First-principles data

Crystal & Space group & Case & Theory & Result \\
\hline
orthorhombic Ga$_2$PAs & Pmc2$_1$ & +3.6% uniaxial strain along [010] & DFT-PBE & lattice constant a 3.931 Å; lattice constant b 7.112 Å; lattice constant c 6.498 Å; density 4.486 g/cm³; mean distance to the nearest neighbour 2.425 Å; shortest distance from Ga to its first shell of neighbours 2.403 Å \\
tetragonal Al$_3$As$_2$Sb & I$\bar{4}$m2 & - & MACE-MPA-0 (machine-learned potential) & volume 25 Å³/atom \\